Calculated properties

formula & space group & case & method & typical d_NN(Al–Al) [Å] & typical nearest-neighbor distance from Al to Ni [Å] & typical d_NN(Ni–Ni) [Å] \\
\hline
nickel monoaluminide (NiAl) & Pm-3m & randomly located aluminum vacancy defects (V_Al), concentration 12% on the aluminum sublattice, 6.1 per 100 sites overall & PBEsol & 2.80 & 2.43 & 2.76 \\